Calculated properties

compound, symmetry, case, theory, result
Sr4MgRe2O12, R-3m, -, r2SCAN, volume 12.5 Å³ per atom
PrAlSi, I41md, (112) surface, r2SCAN, surface energy 1.11 J/m²
Rb3Sb2Cl9, P-3m1, -, r²SCAN+rVV10, net magnetic moment 0.00 μB per atom
CsLa6Bi3, I4/mmm, -, PBE, formation energy -0.62 eV per atom